Simulation summary

| Crystal | Space group | Functional | Computed band gap [eV] |
|---|---|---|---|
| Sr6Ru3O14 | P3, trigonal | r2SCAN+rVV10 | 0.0 |
| 1T-tantalum disulfide | P-3m1, trigonal | DFT-r2SCAN | 0.0 |
| lead(IV) sulfide | I4/mcm, tetragonal | HSE06 with spin-orbit coupling | 0.3 |
| Tl3NbO4 | Imm2 | DFT-HSE06 | 3.4 |
| AgCd3(H2PO3)8·4H2O | P1, triclinic | DFT-HSE06 | 2.5 |
| AgMg2InS4 | Cm, monoclinic | DFT-HSE06 | 1.7 |
| cadmium cyanamide | R-3m, rhombohedral | B3LYP | 3.8 |
| Ca3Hf2O7 | Ccce, orthorhombic | DFT-HSE06 | 5.6 |